First-principles data

PET-OMAD-S (machine-learned potential) predicts that W5Mo4 intermetallic in I4/mmm (+1.5% axial strain in the [110] direction) has a strain energy Es of 2.973 meV/atom and a uniaxial stress (tension positive) of 4.113 GPa.

DFT (r2SCAN) gives Ba2YFe3O8 in P4/mmm (-2.25% biaxial strain in the (100) plane) (remark: doubtful) a strain energy Es of 7.836 meV/atom.

PET-OMAD-S (machine-learned potential) gives RuNiCu intermetallic in Imm2 (+2.4% axial strain in the [010] direction) a strain energy Es of 2.758 meV/atom and a uniaxial stress (tension positive) of 3.157 GPa.

PET-OMAD-S (machine-learned potential) predicts that wurtzite cadmium monosulfide in P63mc (+1% axial strain in the [1-100] direction) has a strain energy Es of 0.358 meV/atom and a uniaxial stress (tension positive) of 0.473 GPa.

r2SCAN+D3(BJ) gives Sb2Ga2SSe5 in Cm (-0.75% axial strain in the [001] direction) a strain energy Es of 0.315 meV/atom and a uniaxial stress (tension positive) of -0.499 GPa.

DFT (r2SCAN) predicts that a free-standing 2D crystal of Sn2SeTe (both in-plane lattice constants changed by -1.2%) has a strain energy Es of 2.471 meV/atom and an average in-plane stress (tensile positive) of -1.306 N/m.

DFT (PBEsol) predicts that In2SbAs in P-4m2 (-0.5% axial strain in the [110] direction) has a strain energy Es of 0.062 meV/atom and a uniaxial stress (tension positive) of -0.155 GPa.

PET-OMat-S (machine-learned potential) predicts that Y3GaSe4S2 in P1 (+1.2% isotropic strain within the (001) plane) has a strain energy Es of 2.010 meV/atom and a direction-averaged in-plane stress σip (positive for tension) of 1.052 GPa.